DFT results

[ωB97X-D3(BJ)] the reactant complex of the gas-phase abstraction TiCl4 + GeH3 → TiCl3 + GeH3Cl, doublet: Ti-Cl internuclear distance for the bond broken in going from reactants to products = 2.16 Å, Ti-Cl MBO (bond broken on reaction) = 1.18, germanium–chlorine distance for the bond that the reaction forms = 3.64 Å, Mayer bond order of the new Ge–Cl bond made by the reaction = 0.00
[ωB97X-D3(BJ)] the gas-phase ligand exchange TiCpCl3 + SiH3N(CH3)2 → Ti(N(CH3)2)CpCl2 + SiH3Cl: length of the first reactant's titanium–chlorine bond undergoing reaction = 2.21 Å, MBO(Ti–Cl) for the reacting bond in the first reactant = 1.14, Ti Hirshfeld charge (first reactant) = 0.35 e, r(Si-N) for the reacting bond of reactant 2 = 1.72 Å, Mayer bond order of the reacting Si-N bond in the second reactant = 1.11, net atomic charge of Si in the second reactant from Hirshfeld analysis = 0.34 e